Calculated properties

r2SCAN+rVV10 with HSE06 band edges gives Imma SiB3(110) on Fm-3m ZrO2(111) a valence band lineup (SiB3 measured from ZrO2) of 3.06 eV and a conduction band lineup (SiB3 measured from ZrO2) of 0.26 eV. r2SCAN with hybrid band edges gives the a-Hf0.7Sn0.3O2/4H-SiC interface (remark: a learned potential made the glass; this method failed a lab check: barrier for electrons) a conduction band offset (CBO, Hf0.7Sn0.3O2 relative to 4H-SiC) of -0.124 eV. r2SCAN+rVV10 gives the Co (0001)/BiOCl (001) interface (remark: this method failed a lab check: a work of adhesion's change between two substrates) a work of separation (WoS) of 0.46 J m-2, a work of adhesion (capped at twice the metal surface energy) of 0.46 J m-2 and a contact angle of 145 deg. r2SCAN+rVV10 predicts that Ce(001) on TiN(110) (rock salt structure) has a work of separation (WoS) of 3.40 J m-2, a work of adhesion (capped at twice the metal surface energy) of 2.92 J m-2, a contact angle of 0 deg and an interfacial spacing d of 2.11 Å.